initially bare amorphous HfO2, with O replaced by 2 F at 10.0 per nm², recoil ejection of HfF from the surface, outward-normal kick to the whole HfF group incl. shared ligands, 3 Hf-O, 2 Hf-F and 1 F-Hf bonds to the surface, Hf 3.39 Å below the highest atom, 1.19 nm² cell, 0 K, one trajectory, 18.36 eV recoil, departing fragment = kicked atoms plus ligands that stayed on them, minus any that broke away | r2SCAN molecular dynamics (remark: may be off, as the trajectory didn't conserve energy well; a learned potential made the glass) | rise of the departing fragment at 129.86 fs: 3.53 angstrom | rise of the departing fragment at 157.31 fs: 4.02 angstrom | rise of the departing fragment at 187.69 fs: 4.53 angstrom | rise of the departing fragment at 219.02 fs: 5.02 angstrom | rise of the departing fragment at 255.69 fs: 5.51 angstrom | rise of the departing fragment at 296.16 fs: 6.01 angstrom